Simulation summary

- gas-phase dissociative electron attachment e⁻ + CoCp(CO)(CNMe) → Co(CO)(CNMe) + Cp⁻, CNMe: methyl isocyanide: B2GP-PLYP-D3(BJ)//ωB97X-D3(BJ) (remark: not checked against measurements; spin-contaminated) thermochemical threshold energy at 0 K 1.73 eV
- the gas-phase dissociative ionization e⁻ + ZnCl2(OMe2) → ZnCl2⁺ + Me2O + 2 e⁻: CCSD(T)//ωB97X-D3(BJ) (remark: not checked against measurements) thermochemical threshold energy at 0 K 12.57 eV
- gas-phase dissociative electron attachment e⁻ + ZnMe2(OMe2) → ZnMe(OMe2)⁻ (as loosely held pieces) + CH3: CCSD(T)//ωB97X-D3(BJ) (remark: not checked against measurements) thermochemical threshold energy at 0 K 2.48 eV
- gas-phase DEA pathway of P(NCO)3 with P(NCO)2⁻ as the ionic fragment and NCO as the neutral fragment: CCSD(T)//ωB97X-D3(BJ) (remark: not checked against measurements) thermochemical threshold energy at 0 K 1.87 eV
- the gas-phase dissociative ionization e⁻ + AsH2(SMe) → AsH2 + SMe⁺ (rearranged) + 2 e⁻: B2GP-PLYP-D3(BJ)//ωB97X-D3(BJ) (remark: not checked against measurements) thermochemical threshold energy at 0 K 10.32 eV
- gas-phase EI fragmentation pathway Fe(CO)3(PF3) + e⁻ → [Fe(CO)3]⁺ + PF3 + 2e⁻: r2SCAN-D4//ωB97X-D3(BJ) (remark: not checked against measurements; a ground state's spin is unsure) thermochemical threshold energy at 0 K 9.37 eV
- the gas-phase dissociative ionization e⁻ + TaCl5(OH2) → TaCl5⁺ + H2O + 2 e⁻: CCSD(T)//ωB97X-D3(BJ) (remark: not checked against measurements) thermochemical threshold energy at 0 K 11.06 eV
- gas-phase electron-impact dissociative ionization Cr(CO)4(PH3) + e⁻ → PH3⁺ + Cr(CO)4 + 2e⁻: PBE0-D3(BJ)//ωB97X-D3(BJ) (remark: not checked against measurements) thermochemical threshold energy at 0 K 11.18 eV
- gas-phase dissociative electron attachment e⁻ + Hf(NMe2)3(SMe) → Hf(NMe2)3 + SMe⁻: r2SCAN-D4//ωB97X-D3(BJ) (remark: not checked against measurements) thermochemical threshold energy at 0 K 2.27 eV
- gas-phase dissociative ionization e⁻ + GaCl2(NMe2) → GaCl2 + NMe2⁺ (rearranged) + 2 e⁻: CCSD(T)//ωB97X-D3(BJ) (remark: not checked against measurements) thermochemical threshold energy at 0 K 9.07 eV
- the gas-phase dissociative ionization e⁻ + RhH(chd) → RhH + chd⁺ + 2 e⁻, chd: 1,3-cyclohexadiene: CCSD(T)//ωB97X-D3(BJ) (remark: not checked against measurements; some of this molecule's thresholds have a large triples correction) thermochemical threshold energy at 0 K 10.58 eV
- gas-phase dissociative electron attachment e⁻ + PdF(hfac) → Pd(hfac)⁻ + F, hfac: hexafluoroacetylacetonato: r2SCAN-D4//ωB97X-D3(BJ) (remark: not checked against measurements) thermochemical threshold energy at 0 K 1.83 eV
- gas-phase dissociative electron attachment e⁻ + IrCp(CO)(thf) → IrCp(thf)⁻ (as loosely held pieces) + CO, thf: tetrahydrofuran: B2GP-PLYP-D3(BJ)//ωB97X-D3(BJ) (remark: not checked against measurements; a ground state's spin is unsure) thermochemical threshold energy at 0 K 3.00 eV
- the gas-phase dissociative electron attachment e⁻ + Cu(acac)(NMe3) → Cu(NMe3) + acac⁻, acac: acetylacetonato: PBE0-D3(BJ)//ωB97X-D3(BJ) (remark: not checked against measurements) thermochemical threshold energy at 0 K 1.26 eV
- gas-phase dissociative electron attachment e⁻ + LaH(iPr)2 → La(iPr)2⁻ + H: r2SCAN-D4//ωB97X-D3(BJ) (remark: not checked against measurements) thermochemical threshold energy at 0 K 2.38 eV
- gas-phase dissociative electron attachment e⁻ + HfCl3(OEt) → HfCl2(OEt)⁻ + Cl: CCSD(T)//ωB97X-D3(BJ) (remark: not checked against measurements) thermochemical threshold energy at 0 K 4.21 eV
- the gas-phase dissociative ionization e⁻ + Ti(NHMe)(NMe2)3 → Ti(NHMe)(NMe2)2⁺ + NMe2 + 2 e⁻: r2SCAN-D4//ωB97X-D3(BJ) (remark: not checked against measurements) thermochemical threshold energy at 0 K 8.80 eV
- gas-phase dissociative electron attachment e⁻ + NiMe2(tmeda) → NiMe(tmeda) + CH3⁻, tmeda: tetramethylethylenediamine: B2GP-PLYP-D3(BJ)//ωB97X-D3(BJ) (remark: not checked against measurements) thermochemical threshold energy at 0 K 1.79 eV
- dissociative electron capture by gaseous ZrF4(OH2) to give ZrF3(OH2) + F⁻: CCSD(T)//ωB97X-D3(BJ) (remark: not checked against measurements) thermochemical threshold energy at 0 K 3.44 eV
- gas-phase DEA reaction C2F5CH2OH + e⁻ → CF3CFCH2OH⁻ + F, parent molecule: 2,2,3,3,3-pentafluoro-1-propanol: CCSD(T)//ωB97X-D3(BJ) (remark: not checked against measurements) thermochemical threshold energy at 0 K 3.19 eV
- gas-phase dissociative electron attachment e⁻ + Co(CO)(NO)(py) → Co(CO)(py) + NO⁻, py: pyridine: PBE0-D3(BJ)//ωB97X-D3(BJ) (remark: not checked against measurements) thermochemical threshold energy at 0 K 1.61 eV
- gas-phase DEA pathway of TaCl4(OH) with TaCl4⁻ as the ionic fragment and OH as the neutral fragment: CCSD(T)//ωB97X-D3(BJ) (remark: not checked against measurements; a ground state's spin is unsure) thermochemical threshold energy at 0 K 2.56 eV
- gas-phase ion-pair formation e⁻ + AlMe(dmae) → Al(dmae)⁺ + CH3⁻ + e⁻, dmae: 2-dimethylaminoethoxo: CCSD(T)//ωB97X-D3(BJ) (remark: not checked against measurements) thermochemical threshold energy at 0 K 8.55 eV
- gas-phase dissociative electron attachment e⁻ + ScCp2(SiH3) → ScCp2 + SiH3⁻: ωB97M-V//ωB97X-D3(BJ) (remark: not checked against measurements) thermochemical threshold energy at 0 K 1.01 eV
- the gas-phase ion-pair formation e⁻ + GaCl(NMe2)2 → GaCl(NMe2)⁻ + NMe2⁺ (rearranged) + e⁻: B2GP-PLYP-D3(BJ)//ωB97X-D3(BJ) (remark: not checked against measurements) thermochemical threshold energy at 0 K 6.59 eV
- gas-phase dissociative electron attachment e⁻ + NiCpF → NiF + Cp⁻: CCSD(T)//ωB97X-D3(BJ) (remark: not checked against measurements) thermochemical threshold energy at 0 K 2.22 eV
- dissociative attachment process e + C2F5CH=CH2 → H⁻ + CF3CF2CHCH in the gas phase, parent molecule: 3,3,4,4,4-pentafluoro-1-butene: CCSD(T)//ωB97X-D3(BJ) (remark: not checked against measurements) thermochemical threshold energy at 0 K 4.07 eV
- gas-phase dissociative ionization e⁻ + Si(NMe2)(OMe) → Si(OMe) + NMe2⁺ (rearranged) + 2 e⁻: r2SCAN-D4//ωB97X-D3(BJ) (remark: not checked against measurements) thermochemical threshold energy at 0 K 9.72 eV
- the gas-phase dissociative ionization e⁻ + InPhCl2 → InPhCl⁺ + Cl + 2 e⁻: CCSD(T)//ωB97X-D3(BJ) (remark: not checked against measurements) thermochemical threshold energy at 0 K 10.77 eV
- gas-phase dissociative electron attachment e⁻ + Si(nBu)F3 → Si(nBu)F2 + F⁻: CCSD(T)//ωB97X-D3(BJ) (remark: not checked against measurements) thermochemical threshold energy at 0 K 3.78 eV
- gas-phase dissociative electron attachment e⁻ + Mo(PhEt) → Mo⁻ + PhEt, PhEt: ethylbenzene: CCSD(T)//ωB97X-D3(BJ) (remark: not checked against measurements; some of this molecule's thresholds have a large triples correction) thermochemical threshold energy at 0 K 0.67 eV
- the gas-phase dissociative ionization e⁻ + MoF5(hmds) → MoF4(hmds) + F⁺ + 2 e⁻, hmds: bis(trimethylsilyl)amido: ωB97M-V//ωB97X-D3(BJ) (remark: not checked against measurements) thermochemical threshold energy at 0 K 20.63 eV